Computed values

Formula; Symmetry; Case; Functional; Remark; Surface energy per unit area [J m-2]
orthorhombic Cd3HgS4(110) surface; Pmn2_1, #31; 10.8 Å thick film; Stillinger-Weber (force field); -; 0.82
CuNb2O6; P-1; (100) surface, 3.6 Å film; r2SCAN+D3(BJ); "not the ground state; doubtful: it includes the strain energy of another functional's geometry"; 0.80
tetragonal ScTiP(001) surface; P4/nmm, #129; 14.1 Å thick film; DFT (PBEsol); -; 1.35
tetragonal NbRh2Al3(110) surface; P4/mmm, #123; 4.2 Å thick film; DFT (PBEsol); -; 2.02
tetragonal Sr5CaZn4(110) surface; P4/mmm, #123; 10.9 Å thick film; hybrid DFT (HSE06); doubtful: it includes the strain energy of another functional's geometry; 0.51
cubic TaGe(001) surface; P2_13, #198; 7.6 Å thick film; DFT (r2SCAN); -; 2.01
rhombohedral Ba2PtCu(11-20) surface; R3m, #160; 8.9 Å thick film; vdW-DF3-opt2; doubtful: it includes the strain energy of another functional's geometry; 0.62
orthorhombic MnFeGe(010) surface; Pmmn, #59; 7.5 Å thick film; DFT (PBEsol); -; 2.12
Y6In2N; Fm-3m; (111) surface, 5.5 Å film; DFT (PBEsol); -; 1.12
hexagonal Mn4GaC2As(11-20) surface; P-6m2, #187; 5.8 Å thick film; DFT (PBEsol); -; 2.04
orthorhombic CoPt5(010) surface; Cmmm, #65; 5.8 Å thick film; MACE-MPA-0 (machine-learned potential); -; 1.78
WPd3; I4/mmm; (100) surface, 7.7 Å film; TM; doubtful: it includes the strain energy of another functional's geometry; 2.65
orthorhombic Cu2CdSiS2Se2(110) surface; Fmm2, #42; 8.3 Å thick film; DFT (PBEsol); -; 0.65
orthorhombic MnRh6Al5(010) surface; Cmmm, #65; 12.6 Å thick film; DFT (PBEsol); -; 2.21
hexagonal Ti2PdN(11-20) surface; P6_3/mmc, #194; 5.9 Å thick film; PET-MAD-S 1.6 (machine-learned potential); -; 2.36
SrCaO2; P4/mmm; (110) surface, 7.4 Å film; DFT (LDA); doubtful: it includes the strain energy of another functional's geometry; 0.85
monoclinic MgCdHgTe3(010) surface; Cm, #8; 9.2 Å thick film; DFT (LDA); doubtful: it includes the strain energy of another functional's geometry; 0.38
cubic CoAl (cobalt monoaluminide); P2_13, #198; (001) face, 9.1 Å thick film; DFT (r2SCAN); doubtful: it includes the strain energy of another functional's geometry; 2.07
monoclinic HfWS4(100) surface; P2_1, #4; 11.3 Å thick film; DFT (PBEsol); -; 0.65
orthorhombic Ni3Al (trinickel aluminide); Pmmn, #59; (100) face, 8.1 Å thick film; WC; doubtful: it includes the strain energy of another functional's geometry; 2.13
tetragonal YScN2(001) surface; I4_1/amd, #141; 13.9 Å thick film; DFT (PBEsol); -; 1.16
rhombohedral Y4PdZn2Al(10-10) surface; R-3m, #166; 7.2 Å thick film; DFT (LDA); doubtful: it includes the strain energy of another functional's geometry; 1.55
monoclinic K2CdSnS4(100) surface; C2, #5; 17.7 Å thick film; hybrid DFT (HSE06); -; 0.24
monoclinic Au3Ag7(100) surface; C2/m, #12; 7.9 Å thick film; hybrid DFT (HSE06); doubtful: it includes the strain energy of another functional's geometry; 0.94